Calculated properties

Crystal, Symmetry, System, Functional, Volume [Å³ per atom]
Al5 As2 In1 Sb4, Cm, -, LDA, 27.0
Al2 Ga3 In1 Sb6, P3m1, -, WC, 30.3
In1 N3 Sc1 Y1, P-3m1, +1.5% biaxial strain in the (0001) plane, PBE, 13.4
ordered Ta0.5Nb0.5C, R-3m, +3.6% biaxial strain in the (0001) plane, PBEsol, 11.5